DFT results

We ran DFT-r2SCAN on TaFePtPd in I-4m2 (+2% biaxial strain in the (001) plane) and found that its net spin moment is 0.5 μB/atom. When paramontroseite vanadium dioxide ((010)-plane biaxial strain: -2.4%) is calculated with DFT-r2SCAN, the net spin moment is 0.3 μB/atom. When RhPdAg4 in Pmmm is calculated with DFT-PBEsol, the net spin moment is 0.1 μB/atom. We ran DFT-r2SCAN on SrRuTeO6 in P312 (-1.6% uniaxial strain along [0001]) and found that its net spin moment is 0.2 μB/atom.